formula, space group, functional, volume [Å^3/atom]
Y2Pt3Cu14, R32, r2SCAN meta-GGA, 14.0